Simulation summary

r2SCAN run on Ba3 Mn2 O9 W1 in P-3m1, trigonal finished: N(EF) with SOC = 0.03 per eV per atom
r2SCAN+U run on Mn1 O5 Se2(11-1) surface in C2/c, monoclinic, terminated by O over Se finished: E_surf = 0.21 J/m²
HSE06 run on ordered Hf0.5Zr0.5O2 in Pc, monoclinic, Al-on-Zr substitution adjacent to an Al-on-Hf substitution, ordered alloy finished: metastable transition level ε(−/2−) measured from the VBM = 1.09 eV, metastable transition level ε(−/2−) measured down from the CBM = 4.49 eV
r2SCAN run on ordered ZnSe0.5S0.5 in P3m1, trigonal finished: energy above the convex hull = 16 meV per atom, cohesion energy = 3.01 eV atom⁻¹, density ρ = 4.75 g/cm³
r2SCAN run on Dy2O3 in Ia-3, (110) surface, ending in DyO2 over O, from the bulk band edges (remark: 4f levels left out) finished: conduction band minimum below the vacuum level = 0.84 eV
r2SCAN run on B3 V2(010) surface in Cmcm, orthorhombic, terminated by V over B finished: WF = 4.00 eV
r2SCAN with HSE06 band edges run on K3Zn2F7 in I4/mmm, K vacancy, site 4e at 0 0 0.18, in the growth that favours it most (remark: further charges may be stable) finished: E_form (EF at midgap) = -1.01 eV
r2SCAN with HSE06 band edges run on β-Si3N4, Mg interstitial defect, in the growth limit that most favours this defect (remark: further charges may be stable) finished: E_form (EF at midgap) = 3.12 eV